Formula & Symmetry & System & Functional & Remark & Result \\
\hline
Pd$_{3}$Ni$_{3}$Ge$_{2}$Si & No. 189 & - & r2SCAN & - & lattice constant a 6.211 Å; lattice constant c 3.515 Å; density 9.455 g/cm³; mean distance to the nearest neighbour 2.381 Å; shortest distance between two atoms 2.330 Å \\
ZrS$_{3}$ & No. 11 & Ag on the Zr site (Ag$_\text{Zr}$), on 1 of 8 sublattice sites & r2SCAN+D3(BJ) & doubtful: it includes the strain energy of another functional's geometry & substitution energy 7.51 eV \\
Hf4InGaN2 & P-6m2 & - & PET-MAD-S 1.6 (machine-learned potential) & - & bulk modulus 137 GPa \\
Fe$_{3}$Co$_{3}$Ni$_{2}$ & No. 69 & - & N12 & - & net moment 1.66 μB/atom \\